DFT results

Compound	System	Theory	Remark	Electric quadrupole coupling constant C_Q of the O-17 nucleus [MHz]
amorphous InGaZnO4 (cooled at 3 K/ps)	O atom (bonded to 2 In and 1 Ga; 3.04 Å from the defect) at an O vacancy (charge 0; the missing O was bonded to 3 In and 1 Zn; nearest metals Zn at 1.7 Å, In at 1.8 Å, In at 2.6 Å, In at 3.1 Å and In at 3.3 Å)	LAK on r2SCAN geometries	such values missed their lab check; a learned potential made the glass	5.59
a-InGaZnO (In:Ga:Zn = 1:3:2)	O atom (bonded to 3 Ga; 3.62 Å from the defect) at interstitial H (charge +1; as a hydroxyl; nearest metals Ga at 2.3 Å, Zn at 2.4 Å, Zn at 2.7 Å, Zn at 2.7 Å and Ga at 3.2 Å)	LAK on r2SCAN geometries	such values missed their lab check; a learned potential made the glass; the sign means little, as η is near 1	-3.37